First-principles data

Compound  Symmetry  Method  Result
ramsdellite MnO₂  -  r²SCAN+U  Mn–O nearest-neighbor distance 1.88 Å
BaO₅SnSr₂  Immm  r²SCAN  Sn–O nearest-neighbor distance 2.02 Å; Sr–O nearest-neighbor distance 2.44 Å; Ba–O nearest-neighbor distance 2.99 Å
F₈SnSr₂  C2/m  r²SCAN  Sn–F nearest-neighbor distance 1.94 Å; Sr–F nearest-neighbor distance 2.40 Å
Fe₃Li₂O₈Sn  Cc  r²SCAN+U  Li–O nearest-neighbor distance 1.81 Å; Fe–O nearest-neighbor distance 1.86 Å; Sn–O nearest-neighbor distance 2.03 Å
F₆FeGa  R-3  r²SCAN+U  Ga–F nearest-neighbor distance 1.89 Å; Fe–F nearest-neighbor distance 1.94 Å
CsLuW2O8  P2/c  r²SCAN  W–O nearest-neighbor distance 1.73 Å; Lu–O nearest-neighbor distance 2.26 Å; Cs–O nearest-neighbor distance 3.09 Å
Sc₂SeTe  R3m  r²SCAN  Sc–Se nearest-neighbor distance 2.68 Å; Sc–Te nearest-neighbor distance 2.95 Å
CdMgSeTe  Cc  r²SCAN+rVV10  Mg–Se nearest-neighbor distance 2.57 Å; Cd–Se nearest-neighbor distance 2.66 Å; Mg–Te nearest-neighbor distance 2.78 Å
SSe₅Sr₆  C2/m  r²SCAN+rVV10  Sr–S nearest-neighbor distance 3.05 Å; Sr–Se nearest-neighbor distance 3.10 Å
Dy2FeC4  Ibam  r²SCAN  minimum C–C interatomic distance 1.37 Å; Fe–C nearest-neighbor distance 1.91 Å; Dy–C nearest-neighbor distance 2.39 Å
AlBeGaSe₄  I-4  r²SCAN  Be–Se nearest-neighbor distance 2.25 Å; Al–Se nearest-neighbor distance 2.40 Å; Ga–Se nearest-neighbor distance 2.42 Å
SrGeSe2  Pmc21  r²SCAN+rVV10  Ge–Se nearest-neighbor distance 2.41 Å; Sr–Se nearest-neighbor distance 3.08 Å
BaMn(PO4)F2  P21/c  r²SCAN+U  P–O nearest-neighbor distance 1.52 Å; Mn–F nearest-neighbor distance 1.87 Å; Mn–O nearest-neighbor distance 1.87 Å; Ba–F nearest-neighbor distance 2.61 Å
Bi₅O₁₂Zr₂  C2/m  r²SCAN  Zr–O nearest-neighbor distance 2.08 Å; Bi–O nearest-neighbor distance 2.22 Å
ternesite (Ca₅O₁₂SSi₂)  -  r²SCAN  S–O nearest-neighbor distance 1.48 Å; Si–O nearest-neighbor distance 1.63 Å; Ca–O nearest-neighbor distance 2.29 Å
BiFS  Pnma  r²SCAN+rVV10  Bi–F nearest-neighbor distance 2.41 Å; Bi–S nearest-neighbor distance 2.66 Å
Aurivillius-phase Bi₂Nb₂O₉Sr  Cmc2₁  r²SCAN  Nb–O nearest-neighbor distance 1.88 Å; Bi–O nearest-neighbor distance 2.16 Å; Sr–O nearest-neighbor distance 2.53 Å
tetragonal Ruddlesden-Popper Hf₂O₇Sr₃  -  r²SCAN  Hf–O nearest-neighbor distance 2.05 Å; Sr–O nearest-neighbor distance 2.40 Å
Cu3B7O13Cl  F-43c  r²SCAN  B–O nearest-neighbor distance 1.42 Å; Cu–O nearest-neighbor distance 1.99 Å; Cu–Cl nearest-neighbor distance 2.98 Å
Bi₂CoO₇S  Pbcm  r²SCAN+U+rVV10  S–O nearest-neighbor distance 1.48 Å; Co–O nearest-neighbor distance 2.03 Å; Bi–O nearest-neighbor distance 2.22 Å
Na4B2O5  C2/c  r²SCAN  B–O nearest-neighbor distance 1.36 Å; Na–O nearest-neighbor distance 2.31 Å
F₆GaNb  R-3  r²SCAN  Nb–F nearest-neighbor distance 1.91 Å; Ga–F nearest-neighbor distance 2.60 Å
AsNdORu  P4/nmm  r²SCAN  Nd–O nearest-neighbor distance 2.35 Å; Ru–As nearest-neighbor distance 2.42 Å
Al₂Ga₃La₃O₁₄Sn  P321  r²SCAN  Al–O nearest-neighbor distance 1.74 Å; Ga–O nearest-neighbor distance 1.84 Å; Sn–O nearest-neighbor distance 2.06 Å; La–O nearest-neighbor distance 2.44 Å